Calculations on tetragonal Cr5Ge3 (I4/mcm) with r2SCANh (remark: in its own antiferromagnetic order) yield a net magnetic moment μ of 0.00 Bohr magnetons per atom.